Calculated properties

| crystal | case | functional | remark | share of O in the valence band edge | share of Ti in the conduction band edge | share of O in the conduction band edge |
|---|---|---|---|---|---|---|
| anatase TiO<sub>2</sub> supercell of 12 formula units with 2 Ti replaced by Al and 1 O vacancy | one SQS supercell relaxed to zero stress, P1 symmetry | r²SCAN+rVV10 | not checked against measurements | 0.96 | 0.93 | 0.07 |
| a (110) superlattice of rutile TiO2 and SnO2 | 2 and 1 cation planes in turn, stress-free, space group P2/m | r²SCAN+rVV10 | not checked against measurements; the rutile cell can't hold a distortion that may lower it | 0.99 | 0.93 | 0.06 |